First-principles data

At the DFT (r2SCAN) level, the (011) face of Sc12MgCo5 (space group Immm) shows a surface energy of 1.26 J/m².